Simulation summary

Crystal & System & Method & Thermochemical threshold energy at 0 K [eV] \\
\hline
the gas-phase dissociative ionization e⁻ + EtC≡CEt → CH3CH2CCCH2 + CH3⁺ + 2 e⁻ & parent molecule: 3-hexyne & r²SCAN-D4//ωB97X-D3(BJ) & 12.95 \\